Sn5Ge3 [P-43m], -2.4% biaxial strain in the (001) plane / LAK / density of states within about 0.2 eV of the Fermi energy: 0.012 states/eV per atom
Ti4CN3 [R-3m], +0.75% biaxial strain in the (0001) plane / PBEsol / density of states within about 0.2 eV of the Fermi energy: 0.368 states/eV per atom / strain energy Es: 1.891 meV per atom / direction-averaged in-plane stress σip (positive for tension): 4.368 GPa
LaAuCdCu [F-43m] / r2SCAN+rVV10 / density of states within about 0.2 eV of the Fermi energy: 0.854 states/eV per atom / average Fermi velocity: 4.729 10⁵ m/s
niobium monophosphide [P63/mmc] / WC / density of states within about 0.2 eV of the Fermi energy: 0.503 states/eV per atom / average Fermi velocity: 4.306 10⁵ m/s / energy per atom referenced to the I41md structure: 505.3 meV per atom
N3Nb2Zr [P-3m1], at a pressure of 2 GPa / PBE / density of states within about 0.2 eV of the Fermi energy: 0.397 states/eV per atom
orthorhombic NiGe [Pnma], +2% uniaxial strain along [010] / LDA / density of states within about 0.2 eV of the Fermi energy: 0.270 states/eV per atom / strain energy Es: 2.041 meV per atom / applied uniaxial stress (σ > 0 for tension): 2.119 GPa
H2LaNiSn [P63/mmc], -1.5% uniaxial deformation along [0001] / LDA / density of states within about 0.2 eV of the Fermi energy: 0.357 states/eV per atom
Al2Cu [I4/mmm], -2% uniaxial deformation along [100] / PBE / density of states within about 0.2 eV of the Fermi energy: 0.362 states/eV per atom / applied uniaxial stress (σ > 0 for tension): -2.981 GPa
nickel monosilicide [P213], with the lattice vectors of RuSi / PBE / density of states within about 0.2 eV of the Fermi energy: 0.425 states/eV per atom
CuZnO2 [C2/m] / r²SCAN / density of states within about 0.2 eV of the Fermi energy: 0.563 states/eV per atom
MgPt [P213], biaxially strained by -1.5% in the (001) plane / PBE / density of states within about 0.2 eV of the Fermi energy: 0.399 states/eV per atom / strain energy Es: 3.491 meV per atom / direction-averaged in-plane stress σip (positive for tension): -2.327 GPa
GeHfN2 [C2/m] / WC / density of states within about 0.2 eV of the Fermi energy: 0.114 states/eV per atom
NbO6Zr2 [P-3m1], biaxially strained by +3% in the (0001) plane / PBEsol / density of states within about 0.2 eV of the Fermi energy: 0.654 states/eV per atom
CIn2O [P4/mmm], biaxially strained by -1% in the (001) plane / PBE+D4 (remark: doubtful) / density of states within about 0.2 eV of the Fermi energy: 0.158 states/eV per atom
Au8S [F-43m] / PBEsol / density of states within about 0.2 eV of the Fermi energy: 0.161 states/eV per atom / energy per atom referenced to the Immm structure: 67.26 meV per atom
AuSbTe2 [R3m] / PBE+D3(BJ) (remark: doubtful) / density of states within about 0.2 eV of the Fermi energy: 0.132 states/eV per atom